A surface In atom (bonded to 5 O, and to O of the adsorbate; 1.0 Å below the adsorbate-free surface's top heavy atom; one of 3 alike) beside reacted H2O2 (split into HO2 (on In) and H (on O)) on pristine bixbyite-type In₂O₃(111) (coverage 0.56 per nm²) was studied in r2SCAN ΔSCF on r2SCAN+rVV10 geometries (remark: other products may be lower), where its EB(In 3d5/2) − EB(substrate In 3d5/2) equals 0.22 eV, its In 3d5/2 XPS shift due to initial-state effects, measured from the substrate's own peak equals 0.10 eV and its In 3d5/2 final-state shift vs. the substrate line equals 0.12 eV.

Within PBEsol ΔSCF on r2SCAN+rVV10 geometries, a surface In atom (bonded to 3 P, and to N of the adsorbate; 0.3 Å below the adsorbate-free surface's top heavy atom) beside intact adsorbed SiMe3(NMe2) on bare InP(110) (coverage 0.68 per nm²) (remark: its lab check passed, but had no case like this) is found to have an EB(In 3d5/2) − EB(substrate In 3d5/2) of 0.04 eV.